DFT results

AgAl (P3m1), Zn on the Al site (site 3 of 4), doped with 6.25% zinc by PBEsol → DOS within ~0.4 eV of E_F 0.315 states/eV per atom
rhombohedral Bi (R-3m) by PBEsol+D3(BJ) (remark: doubtful) → DOS within ~0.4 eV of E_F 0.248 states/eV per atom
TaMo (Cmmm), Sc on the Ta site, 1 out of 16 by PBEsol → DOS within ~0.4 eV of E_F 0.774 states/eV per atom
NbTi3C4 (Pmmm) by PBEsol → DOS within ~0.4 eV of E_F 0.262 states/eV per atom
Nb2CN (R-3m), Ti on the Nb site, doped with 12.5% titanium by PBE → DOS within ~0.4 eV of E_F 0.330 states/eV per atom
CaF2-type AuIn2, Ag on the Au site, 1 out of 8 by r2SCAN (remark: doubtful) → DOS within ~0.4 eV of E_F 0.304 states/eV per atom
MoVS4 (P-6m2), Al substituting for V, 1 in 4 by LDA → DOS within ~0.4 eV of E_F 0.429 states/eV per atom, net spin magnetisation per cell 0.000 Bohr magnetons, maximum local spin moment 0.000 Bohr magnetons
C40 vanadium disilicide (P6222) by PBEsol → DOS within ~0.4 eV of E_F 0.468 states/eV per atom
HfTiN2 (P4/mmm), Zr substituting for Hf, 1 in 8 by vdW-DF-cx → DOS within ~0.4 eV of E_F 0.384 states/eV per atom
Fe2Co3Ni3 (P-4m2) by PBEsol → DOS within ~0.4 eV of E_F 0.890 states/eV per atom, DOS spin polarization near E_F -43.16 %, maximum local spin moment 2.680 Bohr magnetons
Mn2CoNiP2 (P21/m) by PBEsol → DOS within ~0.4 eV of E_F 0.584 states/eV per atom, DOS spin polarization near E_F -40.96 %, maximum local spin moment 2.365 Bohr magnetons
TaNb2C3 (P-3m1) by PW91 → DOS within ~0.4 eV of E_F 0.348 states/eV per atom